[r2SCAN+rVV10] Ti(NMe2)4 adsorbed on hydroxylated anatase TiO2(001), with 4.7 terminal OH per nm², coverage 0.78 per nm², intact (remark: the real surface's reconstruction is left out; at best metastable, as a reacted form is lower in r2SCAN+rVV10): E_def,surf = 2.25 eV, E_def(adsorbate) = 2.32 eV, interaction energy between the distorted adsorbate and distorted surface = -6.08 eV, non-local dispersion part of the adsorption energy = -1.10 eV
[r2SCAN+rVV10] AlMe3 adsorbed on bare amorphous HfO2, coverage 0.84 per nm², intact (remark: one small patch, and a learned potential made the glass): E_def,surf = 1.30 eV, E_def(adsorbate) = 1.68 eV, interaction energy between the distorted adsorbate and distorted surface = -5.51 eV, non-local dispersion part of the adsorption energy = -0.55 eV